O vacancy close to the GaN(0001)/HfO2 interface (a-HfO2/GaN(0001) Ga-face, interface 1, 3.3 Å into the a-HfO2, site bonded to 4 Hf) was studied in HISS (remark: one site in one model; one charge is only metastable; the defect moves or rebonds away from this site; a lower structure may be missing; the same calculation in HSE06 missed its lab check), where its transition level above valence band of GaN (+2/+1) equals 6.24 eV.
an N vacancy near the interface of Si3N4 on the polar faces of GaN (1.4 Å into the GaN from interface 1, the Ga face, (0001), of GaN against Si3N4) was studied in TASK (remark: one site in one model; a metastable level in HSE06; the same calculation in HSE06 missed its lab check), where its transition level above valence band of GaN (+3/+2) equals 0.04 eV and its transition level above valence band of GaN (+1/0) equals 2.60 eV.
Within HISS, N vacancy close to the GaN(1-100)/SiO2 interface (3.3 Å deep in GaN, measured from interface 1, 4-fold coordinated by Ga) (remark: one site in one model; the same calculation in HSE06 missed its lab check) is found to have a transition level above valence band of GaN (+3/+1) of 0.96 eV, a transition level above valence band of GaN (+1/0) of 3.51 eV and a transition level above valence band of GaN (0/-1) of 3.45 eV.
C-on-N substitution close to the interface of a pseudomorphic Al0.25Ga0.75N layer on GaN(0001) (3.6 Å into the Al0.25Ga0.75N from interface 1, the Ga face, (0001), of GaN against Al0.25Ga0.75N) was studied in HISS (remark: one site in one model; the same calculation in HSE06 missed its lab check), where its transition level above valence band of GaN (+1/0) equals 0.45 eV and its transition level above valence band of GaN (0/-1) equals 1.27 eV.
Within DFT-HSE06, interstitial H near the interface of Al2SiO5 on GaN(0001) (2.3 Å into the amorphous Al2SiO5 from interface 2, the N face, (000-1), of GaN against Al2SiO5, bonded to 2 O at charge +1, bonded to 1 Al at charge -1) (remark: one site in one model; a metastable level; the H stays a proton, with its electrons on the stack's own atoms; this method missed its lab check) is found to have a transition level above valence band of GaN (0/-1) of 1.14 eV, a transition level below conduction band of GaN (0/-1) of 2.07 eV, a transition level above valence band of amorphous Al2SiO5 (0/-1) of 2.05 eV and a transition level below conduction band of amorphous Al2SiO5 (0/-1) of 3.66 eV.
a Ga vacancy with added H near the interface of Al2O3 on GaN(0001) (depth 3.4 Å in the GaN, Ga-polar (0001) face against Al2O3, interface 1) was studied in DFT-r2SCAN (remark: one site in one model; the defect moves or rebonds away from this site; includes a wider rearrangement of the stack; the same calculation in HSE06 missed its lab check), where its transition level above valence band of GaN (+4/+3) equals 0.12 eV and its transition level above valence band of GaN (+3/-1) equals 0.97 eV.
Within DFT-r2SCAN, interstitial H near the interface of pseudomorphic Al0.5Ga0.5N on GaN(0001) (5.1 Å into the GaN from interface 2, the N face, (000-1), of GaN against Al0.5Ga0.5N, bonded to 1 N at charge +1, bonded to 3 Ga at charge -1) (remark: one site in one model; one charge is only metastable; its depth differs with its charge; the same calculation in HSE06 missed its lab check) is found to have a transition level above valence band of GaN (+1/0) of 3.12 eV.